Calculated properties

Formula & Space group & Method & Volume [Å³ per atom] \\
\hline
AgCuIBr & R3m & r²SCAN+rVV10 & 25.9 \\